Calculated properties

formula & case & theory & remark & result \\
\hline
pristine (10-10) face of AlN & ordered monolayer of the thiol C6H5F9S (R-SH → RS* + H*, R = 1H,1H,2H,2H-perfluorohexyl, H* on a surface anion), coverage 3.24 molecules nm⁻², 1 per surface cell & BEEF-vdW on rev-vdW-DF2 geometries & not checked against measurements & average reaction energy per adsorbate (uncoated surface and gas as reference, negative = favourable) -3.36 eV \\
pristine (111) facet of Al & ordered monolayer of the sulfonic acid C4H10O3S (R-SO3H → RSO3* + ½ H2, R = butyl), coverage 4.84 molecules nm⁻², 1 per surface cell & r2SCAN+rVV10 on rev-vdW-DF2 geometries & not checked against measurements; a thicker slab binds a little more weakly & average reaction energy per adsorbate (uncoated surface and gas as reference, negative = favourable) -2.30 eV \\
pristine (111) facet of Ni & ordered monolayer of the carboxylic acid C7H5F9O2 (R-COOH → RCOO* + ½ H2, R = 1H,1H,2H,2H-perfluorohexyl), coverage 2.75 molecules nm⁻², 1 per surface cell & optB88-vdW on rev-vdW-DF2 geometries & not checked against measurements & average reaction energy per adsorbate (uncoated surface and gas as reference, negative = favourable) -1.52 eV \\
pristine (111) facet of Rh & ordered monolayer of the alcohol C8H18O (R-OH → RO* + ½ H2, R = octyl), coverage 5.36 molecules nm⁻², 1 per surface cell & BEEF-vdW on rev-vdW-DF2 geometries & not checked against measurements & average reaction energy per adsorbate (uncoated surface and gas as reference, negative = favourable) -0.40 eV; substrate work function before coating 5.36 eV \\
pristine (10-10) face of GaN & ordered monolayer of the phosphonic acid C7H9O3P (R-PO(OH)2 → RPO3H* + H*, R = benzyl, H* on a surface anion), coverage 2.43 molecules nm⁻², 2 per surface cell & BEEF-vdW on rev-vdW-DF2 geometries & not checked against measurements; protons moved, so the layer isn't quite the equation's product & average reaction energy per adsorbate (uncoated surface and gas as reference, negative = favourable) -5.14 eV \\
bare tetragonal SrTiO3(001), SrO-ended & ordered monolayer of the phosphonic acid C8H19O3P (R-PO(OH)2 → RPO3H* + H*, R = octyl, H* on a surface anion), 4.95 molecules per nm², 3 per cell & BEEF-vdW on rev-vdW-DF2 geometries & not checked against measurements & average reaction energy per adsorbate (uncoated surface and gas as reference, negative = favourable) -2.77 eV \\